[GGA-PBE] CaLi2, slab model of the (10-10) surface, about 11 Å thick, with Sr for the outermost Ca: work function Φ = 2.49 eV
[GGA-PBE] trigonal Te, (10-11) face, 8.4 Å film: work function Φ = 4.62 eV [observed: Te (P3121): work function = 4.73 eV (approximate, photoelectric threshold)]
[r²SCAN] hexagonal AuCuSn2 [P-6m2], (11-20) face, 4.2 Å film: work function Φ = 4.48 eV
[GGA-PBEsol] TiIrSi2, slab model of the (100) surface, about 8 Å thick (on the ordered crystal's own axes), with Ru for the outermost Ir: work function Φ = 4.76 eV
[GGA-PBEsol] bcc Fe, (111) face, 9.7 Å film: work function Φ = 4.09 eV [observed: work function = 4.81 eV (bcc, single crystal, (111) face, photoemission)]
[r²SCAN+rVV10] monoclinic Mo2SeTe3 [Pm], ultrathin sheet, 1 layer (remark: doubtful): work function Φ = 4.95 eV
[BLYP] Au, slab model of the (111) surface, about 12 Å thick: work function Φ = 5.36 eV
[GGA-PBEsol] orthorhombic TiFe3Co2 [Cmmm], (100) face, 8.0 Å film (remark: doubtful): work function Φ = 4.67 eV
[GGA-PBEsol] MnP-type NiGe, (100) face, 10.8 Å film: work function Φ = 4.71 eV
[GGA-PBE] rock-salt HfN [Fm-3m], (001) surface, 9.1 Å film: work function Φ = 2.28 eV [observed: HfN (Fm-3m): work function = 3.7 eV]
[GGA-PBEsol] rhombohedral PdAu [R-3m], (11-20) face, 4.2 Å film: work function Φ = 5.13 eV
[DFT-LDA] NiAs, slab model of the (10-10) surface, about 9 Å thick, with Bi for the outermost As: work function Φ = 4.36 eV
[GGA-PBEsol] orthorhombic VWSi4 [Cmmm], (010) face, 15.6 Å film: work function Φ = 4.36 eV
[DFT-LDA] hexagonal NbSSe [P63mc], ultrathin sheet, 2 layers (remark: doubtful): work function Φ = 6.10 eV
[PBE+D3(BJ)] TaSnS4 [P2/m], sheet, 2 layers: work function Φ = 5.54 eV
[GGA-PBEsol] ScB2, slab model of the (11-20) surface, about 11 Å thick, with Hf for the outermost Sc: work function Φ = 4.11 eV
[GGA-PBE] CaSn [Cmcm], (100) surface, 4.8 Å film: work function Φ = 3.17 eV
[r²SCAN] monoclinic Hf3S2Se2Te2 [C2/m], ultrathin sheet, 2 layers: work function Φ = 4.94 eV
[DFT-LDA] ZnIn2S4 [P63mc], sheet, 2 layers (remark: doubtful): work function Φ = 7.02 eV
[rev-vdW-DF2] alpha-NaHg, (001) face, 10.7 Å film: work function Φ = 3.03 eV
[r²SCAN] hexagonal RuPt [P-6m2], (11-20) face, 9.6 Å film: work function Φ = 4.88 eV
[GGA-PBEsol] tetragonal W4Mo3 [I4/mmm], (001) face, 11.0 Å film: work function Φ = 4.24 eV
[DFT-LDA] orthorhombic PdSn [Pnma], (100) face, 12.3 Å film: work function Φ = 4.63 eV
[GGA-PBEsol] orthorhombic CoPtSi2 [Pmc21], (010) face, 17.7 Å film: work function Φ = 4.79 eV
[r²SCAN] FeB-type TiSi [Pnma], (001) face, 9.9 Å film: work function Φ = 4.13 eV
[PW91] RuNi [R-3m], (10-10) surface, 6.1 Å film: work function Φ = 4.58 eV
[rev-vdW-DF2] B11 TiCu, (001) face, 5.8 Å film: work function Φ = 3.83 eV
[GGA-PBE] hexagonal FeCo [P-6m2], (11-20) face, 7.3 Å film (remark: doubtful): work function Φ = 4.35 eV
[r²SCAN+rVV10] orthorhombic HfZrTiN3 [Imm2], (010) face, 9.0 Å film: work function Φ = 2.27 eV
[GGA-PBE] ZrN, slab model of the (10-10) surface, about 8 Å thick: work function Φ = 3.42 eV
[r²SCAN+rVV10] hcp Ir [P63/mmc], (10-10) surface, 14.3 Å film: work function Φ = 5.57 eV [observed: Ir (fcc, Fm-3m): work function = 5.27 eV (298 K)]
[DFT-LDA] trigonal TiAl [P-3m1], (10-10) face, 7.7 Å film: work function Φ = 4.14 eV